KSc3Se4 in R-3m by r²SCAN => calculated density 4.40 g cm⁻³, E_hull (compound itself excluded from the hull) 16 meV per atom, energy of cohesion 4.72 eV per atom, density of states at the Fermi level 0.47 per eV per atom
BaCa2MgSi2O8 in P-3 by r²SCAN => calculated density 4.08 g cm⁻³, E_hull (compound itself excluded from the hull) -8 meV per atom, energy of cohesion 6.12 eV per atom
Sc3Ru2Au in P4/mmm by r²SCAN => calculated density 8.58 g cm⁻³, E_hull (compound itself excluded from the hull) -18 meV per atom, energy of cohesion 5.43 eV per atom, density of states at the Fermi level 0.39 per eV per atom
NiB in Cmcm by r²SCAN => calculated density 7.31 g cm⁻³, E_hull (compound itself excluded from the hull) 2 meV per atom, energy of cohesion 5.67 eV per atom, density of states at the Fermi level 0.26 per eV per atom [experiment: density 7.13 g/cm³ (CrB type)]
Cu5ZnGa4 in P4/mmm by r²SCAN => calculated density 8.35 g cm⁻³, E_hull (compound itself excluded from the hull) 102 meV per atom, energy of cohesion 3.25 eV per atom, density of states at the Fermi level 0.29 per eV per atom
Cr8Re in I4/mmm by r²SCAN => calculated density 8.64 g cm⁻³, energy of cohesion 3.87 eV per atom, density of states at the Fermi level 0.24 per eV per atom
Li2CeAs2 in P-3m1 by r²SCAN => calculated density 4.68 g cm⁻³, E_hull (compound itself excluded from the hull) 12 meV per atom, energy of cohesion 3.72 eV per atom
BaZn2Sn2 in P4/nmm by r²SCAN => calculated density 6.54 g cm⁻³, E_hull (compound itself excluded from the hull) -22 meV per atom, energy of cohesion 2.75 eV per atom, density of states at the Fermi level 0.24 per eV per atom [experiment: density 6.63 g/cm³ (CaBe2Ge2 type, measured density)]
Sr2CuN2 in I4/mmm by r²SCAN => calculated density 4.85 g cm⁻³, E_hull (compound itself excluded from the hull) 42 meV per atom, energy of cohesion 3.98 eV per atom, density of states at the Fermi level 0.43 per eV per atom
Sc2Ti2O7 in C2/m by r²SCAN => calculated density 3.44 g cm⁻³, E_hull (compound itself excluded from the hull) 10 meV per atom, energy of cohesion 6.94 eV per atom
Ba2NiRuO6 in P63/mmc by r²SCAN => calculated density 6.72 g cm⁻³, E_hull (compound itself excluded from the hull) 73 meV per atom, energy of cohesion 5.18 eV per atom, density of states at the Fermi level 0.14 per eV per atom
Sc3InSe6 in R3 by r²SCAN => calculated density 4.87 g cm⁻³, E_hull (compound itself excluded from the hull) 59 meV per atom, energy of cohesion 4.56 eV per atom
CsGa7 in R-3m by r²SCAN => calculated density 5.60 g cm⁻³, E_hull (compound itself excluded from the hull) -45 meV per atom, energy of cohesion 2.73 eV per atom, density of states at the Fermi level 0.20 per eV per atom
CeTiGe in I4/mmm by r²SCAN => calculated density 6.30 g cm⁻³, E_hull (compound itself excluded from the hull) -29 meV per atom, energy of cohesion 4.90 eV per atom, density of states at the Fermi level 0.45 per eV per atom
V3Re in Fm-3m by r²SCAN => calculated density 10.42 g cm⁻³, E_hull (compound itself excluded from the hull) 1 meV per atom, density of states at the Fermi level 0.95 per eV per atom
Zr5CoSb3 in P63/mcm by r²SCAN => calculated density 7.84 g cm⁻³, E_hull (compound itself excluded from the hull) 16 meV per atom, energy of cohesion 5.25 eV per atom, density of states at the Fermi level 0.53 per eV per atom
ZnCrN2 in Pna21 by r²SCAN => calculated density 5.37 g cm⁻³, E_hull (compound itself excluded from the hull) 57 meV per atom, energy of cohesion 4.05 eV per atom, density of states at the Fermi level 0.08 per eV per atom
ThAsS in P4/nmm by rev-vdW-DF2 => calculated density 8.42 g cm⁻³, E_hull (compound itself excluded from the hull) 0 meV per atom, density of states at the Fermi level 0.34 per eV per atom
Dy6Ni2Sn in Immm by r²SCAN => calculated density 8.89 g cm⁻³, density of states at the Fermi level 0.83 per eV per atom
TiTaSi in Fddd by r²SCAN => calculated density 9.02 g cm⁻³, E_hull (compound itself excluded from the hull) -2 meV per atom, energy of cohesion 6.45 eV per atom, density of states at the Fermi level 0.66 per eV per atom
Tb4N3 in I4/mmm by r²SCAN => calculated density 9.35 g cm⁻³, E_hull (compound itself excluded from the hull) 60 meV per atom, density of states at the Fermi level 0.30 per eV per atom
Sr3V3Sb2O14 in P-1 by r²SCAN => calculated density 4.53 g cm⁻³, E_hull (compound itself excluded from the hull) 56 meV per atom, energy of cohesion 5.50 eV per atom
CaZnS2 in Pmn21 by r²SCAN+rVV10 => calculated density 3.38 g cm⁻³
MgSnP2 in I-42d by r²SCAN+rVV10 => calculated density 3.44 g cm⁻³, E_hull (compound itself excluded from the hull) -3 meV per atom, energy of cohesion 3.50 eV per atom